Simulation summary

Crystal & Symmetry & System & Theory & Remark & Conduction-band effective mass [m_e] \\
\hline
Sc₂Sb₂Se₃Te₃ & Cm & at 4.5 GPa & PBE+D3(BJ) & doubtful & 0.74 \\
La₃ScO₆ & P3m1 & - & DFT-PBEsol & - & 1.42 \\
Ba2ZrTiO6 & P4/mmm & +2% biaxial strain in the (110) plane, other dimensions held & DFT-r2SCAN & - & 0.72 \\
Y₃NbO₇ & Cmmm & at 5 GPa & DFT-r2SCAN & doubtful & 0.91 \\
scandium aluminate (ScAlO₃) & Cm & -2.4% uniaxial strain along [100] & LAK & doubtful & 1.69 \\
GeSi2O6 & C2 & - & DFT-r2SCAN & - & 0.52 \\
α-lead fluoride & Pnma & -1% biaxial strain in the (010) plane & DFT-PBE & - & 0.83 \\
BaPbZr₂O₆ & Pmm2 & - & DFT-PBEsol & - & 0.67 \\
ScAl₄BN₆ & P3m1 & on the lattice of GaAl4BN6 & DFT-PBE & - & 1.30 \\
columbite calcium metaniobate & - & +1.5% biaxial strain in the (001) plane, other dimensions held & DFT (LDA) & doubtful & 8.49 \\
Sc₄YN₅ & Immm & - & DFT-r2SCAN & doubtful & 0.23 \\
RbSrLaTeO₆ & F4̄3m & at 4.5 GPa & DFT-PBE & - & 0.54 \\
Rb4Br3Cl & Pm-3m & - & MS2 & - & 0.42 \\
KLiO₈I₂ & R3̄m & at 2.5 GPa & DFT-PBEsol & - & 0.45 \\
Na₅AgF₆ & P2/m & +0.8% uniaxial strain along [100] & DFT-PBE & - & 0.70 \\
MgSn3O4 & P4mm & - & rev-vdW-DF2 & - & 0.49 \\
Ga3P3H2 & - & sheet & DFT-PBEsol & - & 0.13 \\
PbHgSe₂ & - & ultrathin sheet & DFT (LDA) & - & 0.06 \\
Cs₂CuSbF₆ & P4/mmm & - & LDA+U & - & 0.42 \\
LaBiGa2O6 & P4/mmm & at 3 GPa & DFT-PBE & doubtful & 0.43 \\
CsPbBr₂I & Amm2 & - & PBE+D3 & - & 0.16 \\
GaAlO3 & Cm & - & PBE+D3(BJ) & - & 0.32 \\
Ga₈PAs₆Sb & Pmm2 & - & PBEsol+D3(BJ) & - & 0.03 \\
SnSiO₄ & Cc & -1.5% uniaxial strain along [100], other dimensions held & DFT-r2SCAN & - & 0.76 \\